{"formula": "Sr2Au3Ga4Sb", "sg": "C222", "xc": "DFT-HSE06", "density of states within about 0.4 eV of the Fermi energy [states/eV per atom]": 0.326}
{"formula": "Co3CdN", "sg": "Pm-3m", "case": "C substituting for N, 1 in 7", "xc": "DFT-r2SCAN", "density of states within about 0.4 eV of the Fermi energy [states/eV per atom]": 0.545, "spin polarisation in the vicinity of the Fermi level [%]": -61.50, "total spin moment per cell [μ_B]": 28.84, "maximum local spin moment [μ_B]": 1.578}
{"formula": "Mg2Sc2Pt3", "sg": "R-3m", "case": "neutral Sc-on-Pt antisite (14-fold site), 49-atom cell", "xc": "r²SCAN-L", "density of states within about 0.4 eV of the Fermi energy [states/eV per atom]": 0.509}
{"formula": "Cu7Ge", "sg": "Fm-3m", "case": "Sb-for-Ge substitution, 1 out of 4", "xc": "DFT-r2SCAN", "remark": "doubtful", "density of states within about 0.4 eV of the Fermi energy [states/eV per atom]": 0.296}
{"formula": "NbV2Ga2", "sg": "C2/m", "case": "neutral Ga vacancy, 30-atom simulation cell", "xc": "HISS", "density of states within about 0.4 eV of the Fermi energy [states/eV per atom]": 0.430}
{"formula": "CrNi6Sb", "sg": "P4/mmm", "case": "Mn-for-Ni substitution (next to 2 Cr, 8 Ni and 2 Sb), 1 out of 24", "xc": "DFT-PBEsol", "remark": "doubtful", "density of states within about 0.4 eV of the Fermi energy [states/eV per atom]": 1.017, "spin polarisation in the vicinity of the Fermi level [%]": 32.03, "total spin moment per cell [μ_B]": 6.854, "maximum local spin moment [μ_B]": 2.259}
{"formula": "Pd", "sg": "Fm-3m", "case": "W substituting for Pd, 1 in 27", "xc": "DFT-r2SCAN", "density of states within about 0.4 eV of the Fermi energy [states/eV per atom]": 1.355}
{"formula": "Hf4FeP", "sg": "P4/mcc", "xc": "rMGGAC", "density of states within about 0.4 eV of the Fermi energy [states/eV per atom]": 0.815}